LuAgSSe (R-3m), +3% biaxial strain in the (11-20) plane
functional: PET-MAD-S 1.6 (machine-learned potential)
strain energy E_s: 7.055 meV per atom
⟨σ_∥⟩ (tension positive): 1.696 GPa

SnSi₃ (tin silicide) (Pmmn)
functional: HSE
calculated electronic band gap: 0.85 eV

ScPbO₂Cl (I4mm)
functional: HSE
calculated electronic band gap: 4.39 eV

GeBiTe₃ (R3̄), constrained to the GeSbTe₃ lattice
functional: rVV10
average nearest-neighbour interatomic distance: 2.722 Å
⟨d_NN⟩ (Bi site, 6-fold coordination): 3.208 Å

Zr₂VC₃ (zirconium vanadium carbide) (P3̄m1)
functional: r²SCAN
average volume per atom: 11.6 Å^3/atom

Ba₂SH₂ (P3̄m1), at 4.5 gigapascals
functional: r2SCAN+D3(BJ)
static dielectric constant ε_0: 9.0

LaFBr2 (P63/mmc)
functional: PET-MAD-S 1.6+D3(BJ) (machine-learned potential)
average volume per atom: 26.6 Å^3/atom

Mg₄NbBiN₆ (magnesium niobium bismuth nitride) (Cm)
functional: GGA-PBEsol
remark: doubtful: two programs disagree under PBEsol
ΔH_f: -0.58 eV/atom

TiTaO4 (I41md)
functional: AM05
calculated electronic band gap: 0.00 eV

CSi₇ (R3)
functional: GGA-PBEsol
calculated electronic band gap: 0.00 eV

InGa₂B₂As₅ (R3m), at 3 gigapascals
functional: r²SCAN
average volume per atom: 19.4 Å^3/atom

Pb₃Sn₂S₃Se₂ (R3m), at 0.5 gigapascals
functional: HSE
average volume per atom: 26.6 Å^3/atom